Calculated properties

Crystal  System  Method  Al height change z(41.78 fs) − z(0) [Å]  Al height change z(48.82 fs) − z(0) [Å]  Al height change z(58.16 fs) − z(0) [Å]  Al height change z(68.61 fs) − z(0) [Å]  Al height change z(80 fs) − z(0) [Å]
AlN(0001), with three F for every four top Al atoms  recoil ejection of Al from the surface, kick along the outward normal to the Al atom, which has 3 Al-N and 2 Al-F bonds to the surface and lies 1.69 Å below the highest atom, 1.00 nm² cell at 0 K, one trajectory after a recoil of 18.23 eV  r2SCAN molecular dynamics  3.57  4.01  4.53  5.04  5.54